| Crystal | Method | Remark | Formation energy (against Ru(s), CH4(g) and H2(g)) [eV] |
|---|---|---|---|
| Ru(CH3C(CH)C(CH2)CH3) adsorbed on Ru(10-11) | rev-vdW-DF2 | this method missed its lab check | 4.40 |